Within r2SCAN+rVV10, wurtzite Al0.67Sc0.33N with 2.08% Mg and 2.08% Hf on the cation sublattice (σ = 0, Al30Sc16HfMgN48 SQS (one configuration), homogeneous P reversal, wurtzite → h-BN-like → inverted wurtzite) is found to have a volume per cation at the transition state of 22.27 Å³, a c/a ratio at the transition state of 1.293 and a calculated bandgap energy (at the transition state) of 2.10 eV.
Within GGA-PBEsol, the band of the Si-O stretch of O bonded to Hf and Si (mixed with the Hf-O stretch of O bonded to Hf and Si; one mode per cell) at the reacting site after the step O-H* + HfCl4 → O-HfCl3* + HCl on OH-terminated α-cristobalite SiO2(101) with 4.9 single Si-OH groups per nm² (simulation cell of 1.6 nm²) (remark: not checked against measurements; the product may have lower forms) is found to have an IR intensity per cell with the field normal to the surface of 360 km/mol.
Within r²SCAN, amorphous In_5Sn_1O_x (remark: a learned potential made the glass; not checked against measurements) is found to have a share of O atoms that are 2-coordinate of 0 %, a share of O atoms that are 3-coordinate of 41 %, a share of O atoms that are 4-coordinate of 58 % and a share of O atoms that are 5-coordinate of 1 %.
Within r2SCAN+rVV10, the reaction Si-CH3 + HF → Si-F + CH4 of one molecule with one Si-CH3 bond in Si40C44H60 model of a-SiC:H at 42 at% H (one Si–C bond (1.85 Å, chosen for a low saddle-point energy), Si under attack 4-fold coordinated by C, leaving C shared by 3 H and 1 Si at 105°, 111° and 116° to the bond) (remark: barely checked against measurements; the glass is a bond-switching model; probably about 0.2 eV too low, to judge by coupled cluster on molecules) is found to have a TS energy (relative to the isolated molecule and bare glass) of 1.10 eV and a reaction barrier measured from the molecule's most stable state beside the bond of 1.60 eV.
Tin on a titanium site at an I2-type (0001) stacking fault in titanium (P6_3/mmc) was studied in r²SCAN (remark: this method probably overstates the magnetism), where its magnetic moment of the tin atom on the lattice site closest to the fault equals 0.00 μB.
A Ga atom (neighbours O at 1.82, 1.85, 1.85 and 1.87 Å; nearest metal Ga at 3.03 Å; 2.55 Å from the defect) at interstitial H (charge 0; as H on metal; nearest metals Zn at 1.7 Å, Ga at 1.9 Å, Ga at 2.6 Å, Zn at 2.8 Å and Ga at 3.4 Å) in amorphous Ga-Zn oxide (Ga:Zn = 2:1) was studied in LAK on r2SCAN geometries (remark: a learned potential made the glass; the structure isn't a minimum in HSE06; this form is never the stable one in HSE06), where its spin-up minus spin-down s-electron count in the atomic PAW sphere equals -0.002 electrons, its p spin population ρp inside the atom's PAW sphere equals -0.003 electrons and its nd↑ − nd↓ in the atom's PAW sphere equals -0.001 electrons.
The band of the Si-N stretch of NH2 bonded to Si (mixed with the motion of the slab's own bonds; wag of NH2 bonded to Si; 6 modes per cell) on a-Si3N4 with 4.3 NH2 sites/nm² and 4.3 NH sites/nm² (simulation cell of 1.2 nm²) was studied in rev-vdW-DF2 (remark: such values missed their lab check in r2SCAN+rVV10; one small patch, and a learned potential made the glass), where its intensity-weighted mean harmonic frequency equals 782 cm⁻¹.
Within ωB97M-V//ωB97X-D3(BJ), the gas-phase reaction HfCl4 + SiH3NHSiH3 → Hf(N(SiH3)2)Cl3 + HCl (second reactant: a molecular model of an imide bridge; surface modeled: silicon nitride) (remark: not checked against measurements; another of the model's groups binds in the highest saddle, which may lie too low) is found to have a ΔH‡(298 K) relative to separated reactants on the singlet surface of 60.3 kJ/mol.
polar orthorhombic (Pca21) ZrO2 with La on 6.25% of the cation sites, compensating vacancies on 1.56% of the O sites and uncompensated vacancies on 3.12% of the O sites (stress-free, one quasi-random Zr30La2O61 cell) was studied in r2SCAN+rVV10 (remark: the gap is narrow, which makes responses unsure), where its ⟨Z*⟩ of La equals 4.05 e, its ⟨Z*⟩ of Zr equals 5.27 e and its ⟨Z*⟩ of O equals -2.73 e.
Cl on O's site in Dy2O3 (Ia-3) was studied in r2SCAN with HSE06 band edges (remark: a further charge may be stable; this method missed its lab check), where its highest stable defect charge state equals 1 e and its lowest value of q among the stable charge states equals 0.00 e.
Within r2SCAN-D4//ωB97X-D3(BJ), gaseous Al(iPr)Cl (name: chloro(isopropyl)aluminium) is found to have an AIE of 6.88 eV.
Within r²SCAN, Br interstitial migration in monoclinic hafnium oxide (path: the lowest for long-range travel within one plane, charge +1) (remark: not checked against measurements) is found to have a migration energy ΔEm of 1.71 eV.